r2SCAN predicts that TiTa5Mn4 [P4/mmm] has a C_abs/V of a small sphere in water (400–700 nm) of 8.2 μm²/μm³ and a C_abs/V of a small sphere in water (700–1350 nm) of 3.5 μm²/μm³. r2SCAN predicts that MgAg6Al6 [P6/mmm] has a C_abs/V of a small sphere in water (400–700 nm) of 9.4 μm²/μm³ and a C_abs/V of a small sphere in water (700–1350 nm) of 3.3 μm²/μm³. r2SCAN gives Mg3Cu7Zn2 [R-3m] a C_abs/V of a small sphere in water (400–700 nm) of 21 μm²/μm³ and a C_abs/V of a small sphere in water (700–1350 nm) of 1.6 μm²/μm³. r2SCAN gives Pd9Te4 [P2_1/c] a C_abs/V of a small sphere in water (400–700 nm) of 21 μm²/μm³ and a C_abs/V of a small sphere in water (700–1350 nm) of 4.5 μm²/μm³. r2SCAN+rVV10 gives USbSe [P4/nmm] a C_abs/V of a small sphere in water (400–700 nm) of 18 μm²/μm³ and a C_abs/V of a small sphere in water (700–1350 nm) of 5.7 μm²/μm³. r2SCAN predicts that Pd6Au2Ga [P4_2/mnm] has a C_abs/V of a small sphere in water (400–700 nm) of 20 μm²/μm³ and a C_abs/V of a small sphere in water (700–1350 nm) of 4.9 μm²/μm³. r2SCAN predicts that ErZn12 [I4/mmm] has a C_abs/V of a small sphere in water (400–700 nm) of 8.0 μm²/μm³ and a C_abs/V of a small sphere in water (700–1350 nm) of 3.8 μm²/μm³. r2SCAN+U gives Cr2ZrTaO8 [Cmmm] a C_abs/V of a small sphere in water (400–700 nm) of 1.7 μm²/μm³ and a C_abs/V of a small sphere in water (700–1350 nm) of 4.0 μm²/μm³. r2SCAN gives La2PdAu [Amm2] a C_abs/V of a small sphere in water (400–700 nm) of 23 μm²/μm³ and a C_abs/V of a small sphere in water (700–1350 nm) of 7.4 μm²/μm³. r2SCAN predicts that La2Pd6B [R-3m] has a C_abs/V of a small sphere in water (400–700 nm) of 14 μm²/μm³ and a C_abs/V of a small sphere in water (700–1350 nm) of 5.4 μm²/μm³. r2SCAN predicts that Sr2NiPtN [P4/mmm] has a C_abs/V of a small sphere in water (400–700 nm) of 20 μm²/μm³ and a C_abs/V of a small sphere in water (700–1350 nm) of 4.2 μm²/μm³. r2SCAN gives ZrInGa2 [P4/mmm] a C_abs/V of a small sphere in water (400–700 nm) of 14 μm²/μm³ and a C_abs/V of a small sphere in water (700–1350 nm) of 4.2 μm²/μm³. r2SCAN gives IrPtSb4 [P2_1/c] a C_abs/V of a small sphere in water (400–700 nm) of 8.8 μm²/μm³ and a C_abs/V of a small sphere in water (700–1350 nm) of 4.4 μm²/μm³. r2SCAN gives NiAgIn [Cmcm] a C_abs/V of a small sphere in water (400–700 nm) of 18 μm²/μm³ and a C_abs/V of a small sphere in water (700–1350 nm) of 7.7 μm²/μm³. r2SCAN predicts that Ta [P6_3/mmc] has a C_abs/V of a small sphere in water (400–700 nm) of 9.1 μm²/μm³ and a C_abs/V of a small sphere in water (700–1350 nm) of 3.1 μm²/μm³. r2SCAN gives Sc3Cu3Ga8 [Immm] a C_abs/V of a small sphere in water (400–700 nm) of 10 μm²/μm³ and a C_abs/V of a small sphere in water (700–1350 nm) of 3.6 μm²/μm³. r2SCAN gives Cu3Rh3Se8 [R-3m] a C_abs/V of a small sphere in water (400–700 nm) of 16 μm²/μm³ and a C_abs/V of a small sphere in water (700–1350 nm) of 6.7 μm²/μm³. r2SCAN predicts that Zr4In5Ga2 [P2/m] has a C_abs/V of a small sphere in water (400–700 nm) of 11 μm²/μm³ and a C_abs/V of a small sphere in water (700–1350 nm) of 3.9 μm²/μm³. r2SCAN predicts that RaTc2P2 [I4/mmm] has a C_abs/V of a small sphere in water (400–700 nm) of 19 μm²/μm³ and a C_abs/V of a small sphere in water (700–1350 nm) of 7.6 μm²/μm³. r2SCAN predicts that LaRh2As [Cmcm] has a C_abs/V of a small sphere in water (400–700 nm) of 13 μm²/μm³ and a C_abs/V of a small sphere in water (700–1350 nm) of 5.0 μm²/μm³. r2SCAN gives YIrIn4 [Cmcm] a C_abs/V of a small sphere in water (400–700 nm) of 13 μm²/μm³ and a C_abs/V of a small sphere in water (700–1350 nm) of 4.9 μm²/μm³. r2SCAN gives Mg2Ni3Sn3 [P6_3/mcm] a C_abs/V of a small sphere in water (400–700 nm) of 15 μm²/μm³ and a C_abs/V of a small sphere in water (700–1350 nm) of 5.2 μm²/μm³. r2SCAN gives Fe2C [P-31m] a C_abs/V of a small sphere in water (400–700 nm) of 14 μm²/μm³ and a C_abs/V of a small sphere in water (700–1350 nm) of 5.4 μm²/μm³. r2SCAN gives Zr4Cu2S [C2/m] a C_abs/V of a small sphere in water (400–700 nm) of 18 μm²/μm³ and a C_abs/V of a small sphere in water (700–1350 nm) of 5.6 μm²/μm³.